Relaxed structures from a DFT study of Be on B's site next to interstitial H in BN (F-43m)

They can include metastable forms, forms that only their symmetry keeps from distorting, and reference structures, such as a clean host or a free molecule. Many lattices were held, and may come from another functional. Learned potentials proposed many of the starting structures, and made any amorphous part.

A supercell with the defect (107 B, 1 Be, 1 H and 108 N atoms, charge -1, net moment 1 μB), relaxed in HSE06:
217
Lattice="0 10.8294 0 -10.8294 0 0 0 0 10.8294" pbc="T T T"
B -1.808 1.802 0
B -9.024 5.415 0
B -7.217 7.22 0.002
B -5.415 9.023 0.002
B -3.613 10.824 0.002
N -9.933 0.905 0.897
N -6.321 0.919 0.883
N -2.709 0.901 0.901
N -8.127 2.711 0.897
N -4.513 2.708 0.899
N -0.904 2.706 0.9
N -9.928 4.511 0.9
N -6.318 4.511 0.898
N -2.705 4.507 0.898
N -8.123 6.316 0.901
N -4.509 6.3 0.885
N -0.9 6.313 0.898
N -9.929 8.12 0.899
N -6.317 8.119 0.896
N -2.693 8.117 0.885
N -8.141 9.929 0.883
N -4.512 9.924 0.896
N -0.903 9.926 0.898
B -9.031 0.002 1.798
B -5.431 0.001 1.793
B -7.224 1.809 1.798
B -3.614 1.8 1.807
B -0.003 1.804 1.803
B -9.026 3.61 1.803
B -5.416 3.61 1.802
B -1.806 3.607 1.803
B -7.217 5.416 1.805
B -3.607 5.41 1.799
B 0 5.413 1.803
B -9.022 7.222 1.807
B -5.397 7.215 1.8
B -1.803 7.214 1.8
B -7.223 9.039 1.793
B -3.608 9.004 1.801
B -0.002 9.023 1.802
B -1.809 10.824 1.805
N -4.455 8.062 2.647
N -6.372 9.979 2.621
N -8.141 0.919 2.698
N -4.514 0.903 2.707
N -0.903 0.903 2.705
N -9.932 2.71 2.704
N -6.319 2.711 2.702
N -2.707 2.708 2.705
N -8.125 4.511 2.705
N -4.511 4.51 2.704
N -0.9 4.508 2.705
N -9.929 6.314 2.705
N -6.317 6.311 2.704
N -2.693 6.3 2.702
N -8.125 8.122 2.707
N -0.902 8.119 2.704
N -9.933 9.927 2.702
N -2.704 9.924 2.704
B -7.224 0.002 3.585
B -3.6 0.001 3.624
B -0.002 -0.001 3.607
B -9.031 1.809 3.605
B -5.414 1.81 3.606
B -1.802 1.809 3.611
B -7.221 3.61 3.607
B -3.609 3.61 3.608
B -0.002 3.609 3.608
B -9.031 5.409 3.611
B -5.415 5.417 3.608
B -1.802 5.41 3.605
B -7.223 7.208 3.624
B -3.608 7.215 3.589
B -0.002 7.217 3.608
B -9.032 9.021 3.606
Be -5.399 9.007 3.591
B -1.809 9.023 3.608
N -9.932 0.905 4.511
N -6.317 0.933 4.51
N -2.691 0.919 4.514
N -8.127 2.71 4.511
N -4.509 2.711 4.512
N -0.9 2.711 4.512
N -9.933 4.508 4.511
N -6.319 4.51 4.512
N -2.706 4.511 4.511
N -8.141 6.298 4.514
N -4.512 6.311 4.509
N -0.903 6.313 4.511
N -9.933 8.117 4.512
N -2.704 8.119 4.509
N -8.154 9.925 4.509
H -6.261 9.869 4.454
N -0.902 9.927 4.512
N -6.372 8.036 4.564
N -4.429 9.979 4.564
B -5.392 0.002 5.417
B -1.802 0.003 5.417
B -7.219 1.81 5.411
B -3.605 1.809 5.417
B -0.001 1.806 5.413
B -9.028 3.608 5.413
B -5.415 3.61 5.414
B -1.805 3.611 5.414
B -7.225 5.41 5.417
B -3.613 5.416 5.409
B -0.003 5.413 5.414
B -9.031 7.213 5.417
B -5.431 7.208 5.416
B -1.809 7.22 5.41
B -7.224 9 5.417
B -3.6 9.039 5.416
B -0.002 9.022 5.414
B -9.032 10.826 5.411
N -8.123 0.901 6.315
N -4.506 0.919 6.333
N -0.9 0.905 6.319
N -9.928 2.706 6.317
N -6.318 2.71 6.32
N -2.704 2.711 6.319
N -8.127 4.507 6.319
N -4.512 4.511 6.318
N -0.904 4.511 6.317
N -9.933 6.312 6.319
N -6.321 6.298 6.333
N -2.709 6.316 6.315
N -8.141 8.114 6.333
N -4.514 8.122 6.318
N -0.903 8.12 6.318
N -9.932 9.926 6.32
N -6.317 9.925 6.347
N -2.691 9.929 6.333
B -3.605 0.002 7.223
B -9.024 1.802 7.217
B -5.412 1.809 7.223
B -1.804 1.805 7.22
B -7.221 3.608 7.22
B -3.61 3.61 7.219
B -0.001 3.609 7.218
B -9.027 5.412 7.22
B -5.419 5.409 7.223
B -1.808 5.415 7.217
B -7.224 7.213 7.223
B -3.614 7.222 7.215
B -0.003 7.218 7.219
B -9.031 9.02 7.223
B -5.414 9.021 7.224
B -1.802 9.026 7.223
B -7.219 10.826 7.224
B -0.001 10.828 7.22
N -9.928 0.903 8.121
N -6.318 0.905 8.125
N -2.704 0.905 8.125
N -8.124 2.707 8.121
N -4.512 2.71 8.125
N -0.902 2.707 8.122
N -9.929 4.51 8.122
N -6.319 4.508 8.125
N -2.707 4.511 8.121
N -8.126 6.312 8.125
N -4.513 6.314 8.122
N -0.904 6.315 8.121
N -9.932 8.119 8.125
N -6.319 8.117 8.126
N -2.707 8.12 8.122
N -8.127 9.926 8.125
N -4.509 9.927 8.126
N -0.9 9.927 8.125
B -5.415 -0.001 9.024
B -1.805 -0.001 9.025
B -7.221 1.806 9.023
B -3.61 1.804 9.025
B -0.001 1.804 9.023
B -9.026 3.609 9.023
B -5.416 3.609 9.024
B -1.806 3.609 9.023
B -7.221 5.413 9.025
B -3.61 5.413 9.022
B -0.001 5.413 9.023
B -9.026 7.217 9.025
B -5.416 7.217 9.024
B -1.806 7.218 9.022
B -7.221 9.022 9.024
B -3.609 9.023 9.024
B -0.002 9.023 9.024
B -9.028 10.828 9.023
N -8.127 0.905 9.922
N -4.512 0.903 9.925
N -0.904 0.902 9.926
N -9.929 2.707 9.925
N -6.319 2.711 9.922
N -2.707 2.706 9.926
N -8.124 4.511 9.926
N -4.512 4.508 9.922
N -0.903 4.51 9.925
N -9.928 6.315 9.926
N -6.318 6.313 9.925
N -2.705 6.313 9.922
N -8.125 8.12 9.925
N -4.511 8.119 9.924
N -0.9 8.12 9.922
N -9.933 9.927 9.922
N -6.319 9.927 9.924
N -2.706 9.926 9.925
B -7.225 0.003 10.824
B -0.003 -0.001 10.827
B -9.027 1.805 10.826
B -5.419 1.809 10.824
B -7.221 3.611 10.827
B -3.61 3.607 10.828
B -0.001 3.609 10.828
B -5.413 5.41 10.824
B -1.805 5.412 10.827
B -3.607 7.214 10.825
B 0 7.218 10.828
B -9.031 9.026 10.824
B -1.802 9.02 10.824
